With r²SCAN, we obtain for an In atom (bonded to 5 O at 2.10 to 2.16 Å) in amorphous In-Zn oxide (In:Zn = 2:1) (defect-free, quenched sample 7) (remark: such values missed their lab check, which had only other elements; a learned potential made the glass) a quadrupole coupling C_Q of ¹¹⁵In of -128 MHz and a field-gradient asymmetry η of 0.71. Calculations on an In atom (bonded to 7 O at 2.10 to 2.44 Å) in indium gallium oxide (amorphous, 2 In per 1 Ga) (defect-free, quenched sample 8) with HSE06 on r2SCAN geometries (remark: such values missed their lab check, which had only other elements; a learned potential made the glass) yield a quadrupole coupling C_Q of ¹¹⁵In of -205 MHz. With HSE06 on r2SCAN geometries, we obtain for an In atom (bonded to 5 O; 3.53 Å from the defect) at an O vacancy holding one H (charge +1; as H on metal; the missing O was bonded to 1 In and 3 Zn; nearest metals Zn at 1.9 Å, Zn at 2.0 Å, In at 2.3 Å, Zn at 2.6 Å and Zn at 3.4 Å) in indium zinc oxide (amorphous, 1 In per 2 Zn) (remark: such values missed their lab check, which had only other elements; a learned potential made the glass) a quadrupole coupling C_Q of ¹¹⁵In of -110 MHz. Calculations on an In atom (bonded to 6 O at 2.10 to 2.34 Å) in indium zinc oxide (amorphous, 1 In per 1 Zn) (defect-free, quenched sample 6) with HSE06 on r2SCAN geometries (remark: such values missed their lab check, which had only other elements; a learned potential made the glass) yield a quadrupole coupling C_Q of ¹¹⁵In of -282 MHz. Calculations on an In atom (bonded to 5 O; 3.56 Å from the defect) at an O vacancy holding one H (charge -1; as H on metal; the missing O was bonded to 2 In and 1 Ga; nearest metals Ga at 1.6 Å, In at 1.7 Å, In at 2.4 Å, Zn at 3.3 Å and Zn at 3.7 Å) in In-Ga-Zn oxide (amorphous, 5:1:6 metal atomic ratio) with r²SCAN (remark: such values missed their lab check, which had only other elements; a learned potential made the glass; it may ionize in a larger cell; metals trap two of the electrons, and in HSE06 such forms are almost never as stable as charge +1; the sign means little, as η is near 1) yield a quadrupole coupling C_Q of ¹¹⁵In of -277 MHz and a field-gradient asymmetry η of 0.96. With HSE06 on r2SCAN geometries, we obtain for an In atom (bonded to 5 O; 3.10 Å from the defect) at interstitial H (charge -1; as a hydroxyl; nearest metals Ga at 2.4 Å, Ga at 2.5 Å, Ga at 2.6 Å, Ga at 3.0 Å and In at 3.1 Å) in In-Ga-Zn oxide (amorphous, 1:4:1 metal atomic ratio) (remark: such values missed their lab check, which had only other elements; a learned potential made the glass; metals trap two of the electrons, and in HSE06 such forms are almost never as stable as charge +1; the sign means little, as η is near 1) a quadrupole coupling C_Q of ¹¹⁵In of -142 MHz. With HSE06 on r2SCAN geometries, we obtain for an In atom (bonded to 5 O; 3.47 Å from the defect) at interstitial H (charge -1; as H on metal; nearest metals In at 1.7 Å, In at 2.0 Å, In at 3.1 Å, In at 3.5 Å and Ga at 3.7 Å) in In-Ga-Zn oxide (amorphous, 10:1:1 metal atomic ratio) (remark: such values missed their lab check, which had only other elements; a learned potential made the glass; usually not the lowest form at this charge) a quadrupole coupling C_Q of ¹¹⁵In of 317 MHz. With LAK on r2SCAN geometries, we obtain for an In atom (bonded to 6 O; 3.88 Å from the defect) at interstitial H (charge +1; as a hydroxyl; nearest metals In at 2.4 Å, In at 2.4 Å, In at 2.5 Å, In at 2.7 Å and In at 3.5 Å) in am-In2O3 (remark: such values missed their lab check, which had only other elements; a learned potential made the glass; the structure isn't a minimum in HSE06; the sign means little, as η is near 1) a quadrupole coupling C_Q of ¹¹⁵In of -150 MHz. With HSE06 on r2SCAN geometries, we obtain for an In atom (neighbours O at 2.17, 2.21, 2.24, 2.25 and 2.26 Å; H at 1.85 Å; nearest metal Ga at 3.20 Å; 1.85 Å from the defect) at an O vacancy with one H 3.7 Å away (charge -1; as H on metal; the missing O was bonded to 4 In; the metals nearest to the vacant site are Ga at 1.7 Å, In at 1.7 Å, In at 1.8 Å, In at 3.2 Å and Zn at 3.6 Å) in In-Ga-Zn oxide (amorphous, 4:1:1 metal atomic ratio) (remark: such values missed their lab check, which had only other elements; a learned potential made the glass; it may ionize in a larger cell; metals trap two of the electrons, and in HSE06 such forms are almost never as stable as charge +1) a quadrupole coupling C_Q of ¹¹⁵In of 176 MHz and a field-gradient asymmetry η of 0.69. With HSE06 on r2SCAN geometries, we obtain for an In atom (bonded to 6 O; 3.90 Å from the defect) at an O vacancy (charge +2; the missing O was bonded to 1 In and 2 Zn; nearest metals In at 2.2 Å, Zn at 2.3 Å, Zn at 2.5 Å, In at 3.2 Å and In at 3.7 Å) in amorphous In-Zn oxide (In:Zn = 5:1) (remark: such values missed their lab check, which had only other elements; a learned potential made the glass) a quadrupole coupling C_Q of ¹¹⁵In of 349 MHz. Calculations on an In atom (bonded to 5 O at 2.04 to 2.28 Å) in indium gallium oxide (amorphous, 1 In per 5 Ga) (defect-free, quenched sample 3) with r²SCAN (remark: such values missed their lab check, which had only other elements; a learned potential made the glass; the sign means little, as η is near 1) yield a quadrupole coupling C_Q of ¹¹⁵In of -270 MHz and a field-gradient asymmetry η of 0.97. With r²SCAN, we obtain for an In atom (with a share of the trapped electrons; neighbours O at 2.18, 2.24, 2.30 and 2.30 Å; nearest metal Zn at 3.05 Å; 1.75 Å from the defect) at an O vacancy (charge 0; the missing O was bonded to 2 In and 1 Zn; nearest metals In at 1.7 Å, In at 2.2 Å, Zn at 2.4 Å, In at 3.0 Å and In at 3.1 Å) in amorphous In-Ga-Zn oxide (In:Ga:Zn = 2:1:3) (remark: such values missed their lab check, which had only other elements; a learned potential made the glass) a quadrupole coupling C_Q of ¹¹⁵In of -185 MHz and a field-gradient asymmetry η of 0.56. With HSE06 on r2SCAN geometries, we obtain for an In atom (bonded to 6 O at 2.05 to 2.28 Å) in indium gallium oxide (amorphous, 1 In per 2 Ga) (defect-free, quenched sample 7) (remark: such values missed their lab check, which had only other elements; a learned potential made the glass) a quadrupole coupling C_Q of ¹¹⁵In of -229 MHz. Calculations on an In atom (bonded to 5 O; 2.98 Å from the defect) at interstitial H (charge -1; as H on metal; nearest metals In at 1.8 Å, Ga at 2.5 Å, Zn at 2.7 Å, In at 3.0 Å and Ga at 3.1 Å) in In-Ga-Zn oxide (amorphous, 3:2:1 metal atomic ratio) with LAK on r2SCAN geometries (remark: such values missed their lab check, which had only other elements; a learned potential made the glass; usually not the lowest form at this charge) yield a quadrupole coupling C_Q of ¹¹⁵In of 123 MHz. Calculations on an In atom (bonded to 5 O; 3.64 Å from the defect) at an O vacancy holding one H (charge +1; as H on metal; the missing O was bonded to 1 Ga and 3 Zn; nearest metals Zn at 1.8 Å, Zn at 1.8 Å, Zn at 2.7 Å, Zn at 2.9 Å and Ga at 2.9 Å) in In-Ga-Zn oxide (amorphous, 1:3:6 metal atomic ratio) with HSE06 on r2SCAN geometries (remark: such values missed their lab check, which had only other elements; a learned potential made the glass; includes a lasting rearrangement of the glass) yield a quadrupole coupling C_Q of ¹¹⁵In of 232 MHz. With HSE06 on r2SCAN geometries, we obtain for an In atom (neighbours O at 2.07, 2.16, 2.21 and 2.52 Å; H at 1.76 Å; nearest metal Ga at 3.08 Å; 1.76 Å from the defect) at an O vacancy holding one H (charge +1; as H on metal; the missing O was bonded to 2 In and 1 Zn; nearest metals In at 2.1 Å, Zn at 2.5 Å, Zn at 2.6 Å, In at 2.7 Å and Zn at 3.2 Å) in In-Ga-Zn oxide (amorphous, 2:1:2 metal atomic ratio) (remark: such values missed their lab check, which had only other elements; a learned potential made the glass) a quadrupole coupling C_Q of ¹¹⁵In of -408 MHz and a field-gradient asymmetry η of 0.16. Calculations on an In atom (neighbours O at 2.08, 2.11, 2.14, 2.17 and 2.21 Å; nearest metal Zn at 3.00 Å; 2.44 Å from the defect) at an O vacancy (charge +2; the missing O was bonded to 3 In and 1 Zn; nearest metals Zn at 2.2 Å, In at 2.4 Å, In at 2.5 Å, In at 2.6 Å and In at 3.0 Å) in In-Ga-Zn oxide (amorphous, 5:1:3 metal atomic ratio) with LAK on r2SCAN geometries (remark: such values missed their lab check, which had only other elements; a learned potential made the glass) yield a quadrupole coupling C_Q of ¹¹⁵In of 199 MHz and a field-gradient asymmetry η of 0.47. Calculations on an In atom (with a share of the trapped electrons; neighbours O at 2.17, 2.17, 2.22 and 2.32 Å; nearest metal Zn at 2.74 Å; 2.77 Å from the defect) at interstitial H (charge -1; as a hydroxyl; nearest metals Zn at 2.4 Å, Zn at 2.5 Å, Zn at 2.7 Å, Zn at 2.8 Å and In at 2.8 Å) in indium zinc oxide (amorphous, 1 In per 5 Zn) with HSE06 on r2SCAN geometries (remark: such values missed their lab check, which had only other elements; a learned potential made the glass; it may ionize in a larger cell; metals trap two of the electrons, and in HSE06 such forms are almost never as stable as charge +1; includes a lasting rearrangement of the glass) yield a quadrupole coupling C_Q of ¹¹⁵In of 153 MHz and a field-gradient asymmetry η of 0.74. With r²SCAN, we obtain for an In atom (bonded to 5 O; 3.81 Å from the defect) at an O vacancy holding one H (charge +1; as H on metal; the missing O was bonded to 2 Ga and 1 Zn; nearest metals Ga at 1.7 Å, Zn at 2.2 Å, Ga at 2.9 Å, Ga at 3.0 Å and Zn at 3.3 Å) in In-Ga-Zn oxide (amorphous, 1:2:1 metal atomic ratio) (remark: such values missed their lab check, which had only other elements; a learned potential made the glass; includes a lasting rearrangement of the glass) a quadrupole coupling C_Q of ¹¹⁵In of 89 MHz and a field-gradient asymmetry η of 0.67. Calculations on an In atom (bonded to 4 O; 2.75 Å from the defect) at interstitial H (charge +1; as a hydroxyl; nearest metals Zn at 2.4 Å, Ga at 2.4 Å, Zn at 2.6 Å, In at 2.7 Å and Ga at 3.3 Å) in In-Ga-Zn oxide (amorphous, 1:1:4 metal atomic ratio) with HSE06 on r2SCAN geometries (remark: such values missed their lab check, which had only other elements; a learned potential made the glass; includes a lasting rearrangement of the glass) yield a quadrupole coupling C_Q of ¹¹⁵In of 225 MHz. With r²SCAN, we obtain for an In atom (bonded to 5 O at 2.04 to 2.17 Å) in In-Ga-Zn oxide (amorphous, 1:3:2 metal atomic ratio) (defect-free, quenched sample 6) (remark: such values missed their lab check, which had only other elements; a learned potential made the glass) a quadrupole coupling C_Q of ¹¹⁵In of 284 MHz and a field-gradient asymmetry η of 0.44. Calculations on an In atom (bonded to 4 O and 1 H; to 6 O without the defect; 1.77 Å from the defect) at an O vacancy holding one H (charge -1; as H on metal; the missing O was bonded to 1 In, 1 Ga and 2 Zn; nearest metals Zn at 1.3 Å, Ga at 1.9 Å, Zn at 1.9 Å, In at 2.6 Å and Ga at 3.2 Å) in a-InGaZnO4 model prepared by cooling at 3 K/ps with HSE06 on r2SCAN geometries (remark: such values missed their lab check, which had only other elements; a learned potential made the glass; it may ionize in a larger cell; metals trap two of the electrons, and in HSE06 such forms are almost never as stable as charge +1) yield a quadrupole coupling C_Q of ¹¹⁵In of -412 MHz. With HSE06 on r2SCAN geometries, we obtain for an In atom (bonded to 4 O; to 5 O without the defect; 2.48 Å from the defect) at an O vacancy (charge +2; the missing O was bonded to 1 In and 3 Zn; nearest metals Zn at 2.3 Å, Zn at 2.3 Å, Zn at 2.5 Å, In at 2.5 Å and Zn at 3.1 Å) in amorphous In-Zn oxide (In:Zn = 1:3) (remark: such values missed their lab check, which had only other elements; a learned potential made the glass; includes a lasting rearrangement of the glass) a quadrupole coupling C_Q of ¹¹⁵In of 465 MHz. Calculations on an In atom (bonded to 6 O; 3.55 Å from the defect) at an O vacancy (charge +2; the missing O was bonded to 2 In and 1 Ga; nearest metals Ga at 1.8 Å, In at 2.0 Å, In at 2.5 Å, In at 3.4 Å and Zn at 3.5 Å) in amorphous In-Ga-Zn oxide (In:Ga:Zn = 3:1:1) with r²SCAN (remark: such values missed their lab check, which had only other elements; a learned potential made the glass; includes a lasting rearrangement of the glass) yield a quadrupole coupling C_Q of ¹¹⁵In of 74 MHz and a field-gradient asymmetry η of 0.26. With r²SCAN, we obtain for an In atom (bonded to 4 O; 3.51 Å from the defect) at an O vacancy (charge 0; the missing O was bonded to 1 In and 2 Ga; nearest metals Ga at 1.5 Å, Ga at 1.7 Å, In at 2.3 Å, In at 3.5 Å and In at 3.6 Å) in indium gallium oxide (amorphous, 1 In per 1 Ga) (remark: such values missed their lab check, which had only other elements; a learned potential made the glass) a quadrupole coupling C_Q of ¹¹⁵In of 319 MHz and a field-gradient asymmetry η of 0.82. Calculations on an In atom (bonded to 5 O at 2.02 to 2.32 Å) in indium gallium oxide (amorphous, 3 In per 1 Ga) (defect-free, quenched sample 6) with HSE06 on r2SCAN geometries (remark: such values missed their lab check, which had only other elements; a learned potential made the glass) yield a quadrupole coupling C_Q of ¹¹⁵In of 288 MHz. With r²SCAN, we obtain for an In atom (bonded to 6 O; 3.70 Å from the defect) at interstitial H (charge -1; as H on metal; nearest metals In at 1.8 Å, In at 2.7 Å, Zn at 2.8 Å, Zn at 2.9 Å and Zn at 3.5 Å) in In-Ga-Zn oxide (amorphous, 2:1:1 metal atomic ratio) (remark: such values missed their lab check, which had only other elements; a learned potential made the glass; usually not the lowest form at this charge) a quadrupole coupling C_Q of ¹¹⁵In of -48 MHz and a field-gradient asymmetry η of 0.67. Calculations on an In atom (bonded to 6 O; 3.96 Å from the defect) at an O vacancy with one H 3.5 Å away (charge -1; as H on metal; the missing O was bonded to 3 In and 1 Zn; the metals nearest to the vacant site are In at 1.9 Å, In at 2.2 Å, In at 2.2 Å, In at 2.4 Å and Zn at 2.9 Å) in In-Ga-Zn oxide (amorphous, 4:2:3 metal atomic ratio) with LAK on r2SCAN geometries (remark: such values missed their lab check, which had only other elements; a learned potential made the glass; it may ionize in a larger cell; metals trap two of the electrons, and in HSE06 such forms are almost never as stable as charge +1) yield a quadrupole coupling C_Q of ¹¹⁵In of 220 MHz. With r²SCAN, we obtain for an In atom (bonded to 4 O at 2.03 to 2.21 Å) in In-Ga-Zn oxide (amorphous, 1:1:2 metal atomic ratio) (defect-free, quenched sample 8) (remark: such values missed their lab check, which had only other elements; a learned potential made the glass) a quadrupole coupling C_Q of ¹¹⁵In of -374 MHz and a field-gradient asymmetry η of 0.49.